PdSe2 (P2_1/c), Pt-on-Pd substitution (Pt_Pd), 1 of 12 replaced
functional: rVV10
computed HOMO-LUMO gap: 0.018 eV

clinopyroxene LiFeSi2O6 (C2/c), Ge-on-Fe substitution (Ge_Fe), 1 of 4 replaced
functional: PBE0-1/3
remark: not the ground state
computed HOMO-LUMO gap: 3.331 eV
M_tot per cell: 14 Bohr magnetons
maximum atom-resolved spin moment: 4.192 Bohr magnetons

antiperovskite Ca3SnO, Se-on-O substitution (Se_O), 1 of 7 replaced
functional: DFT (r2SCAN)
computed HOMO-LUMO gap: 0.131 eV

SrPdBi2O6 (R3), Na-on-Sr substitution (Na_Sr), 1 of 4 replaced
functional: MVS
computed HOMO-LUMO gap: 0.313 eV

LiNb3O8 (P1), neutral Nb vacancy (site 3 of 3), 36-atom cell
functional: hybrid DFT (HSE06)
computed HOMO-LUMO gap: 2.537 eV
M_tot per cell: 3 Bohr magnetons
maximum atom-resolved spin moment: 0.856 Bohr magnetons

Tl2Cu2ZrS4 (C2/m), neutral S on the Cu site (S_Cu), supercell of 27 atoms
functional: DFT-PBEsol
computed HOMO-LUMO gap: 0.000 eV

ilmenite-type ZnSnO3, P-on-Zn substitution (P_Zn), 12.5% P substitution
functional: TM
computed HOMO-LUMO gap: 0.000 eV

chalcopyrite CuGaTe2 (I-42d), Bi substituting for Cu, 1 in 8
functional: DFT-PBEsol
computed HOMO-LUMO gap: 0.000 eV